{"compound": "amorphous InGaZnO4 of low density (5.24 g/cm³)", "system": "O atom (bonded to 2 In and 2 Zn; 3.77 Å from the defect) at interstitial H (charge -1; as H on metal; nearest metals Ga at 1.6 Å, Zn at 1.8 Å, Ga at 3.0 Å, Zn at 3.2 Å and Ga at 3.3 Å)", "method": "DFT (r2SCAN)", "remark": "not checked against measurements; a learned potential made the glass; usually not the lowest form at this charge; without the cell's charged background, about 0.2 eV higher per unit of positive charge; with the core hole its sign may differ", "O 1s binding energy shift in the initial-state approximation, relative to the O mean in the pristine film [eV]": -0.30, "initial-state ΔBE(O 1s) vs. the same atom without the defect [eV]": 0.00}